Simulation summary

trigonal Cd7ZnS5Se3 (P3m1, No. 156), As atom occupying a Se lattice site (As_Se) (site 1 of 3), 1 in 9; PBEsol; ΔE_sub 1.89 eV
tetragonal CuIn5 (I4/mcm, No. 140), Au atom occupying a Cu lattice site (Au_Cu), 1 in 4; HSE06 (remark: doubtful: it includes the strain energy of another functional's geometry); ΔE_sub -0.54 eV
HfTiB4 (I-4m2), Nb substituting for Ti, 1 in 9; r²SCAN+rVV10+SOC; ΔE_sub 0.58 eV
Cu2CrS4, Fe atom occupying a Cu lattice site (Fe_Cu) in a sheet, 1 in 8; PBEsol; ΔE_sub -0.58 eV
orthorhombic YBO2Se (Cmc2_1, No. 36), S atom occupying an O lattice site (S_O) (next to 2 B), 1 in 12; mBEEF (remark: doubtful: it includes the strain energy of another functional's geometry); ΔE_sub 4.22 eV
cubic LiLaPtSn (F-43m, No. 216), Ag atom occupying a Pt lattice site (Ag_Pt), 1 in 8; PBEsol; ΔE_sub 1.67 eV
hexagonal KCdCO3F (P-6c2, No. 188), Cl atom occupying an O lattice site (Cl_O), 1 in 18; r2SCAN; ΔE_sub 4.47 eV
hexagonal CaIn2Bi2 (P6_3/mmc, No. 194), Ta atom occupying a Ca lattice site (Ta_Ca), 1 in 6; WC (remark: doubtful: it includes the strain energy of another functional's geometry); ΔE_sub 4.75 eV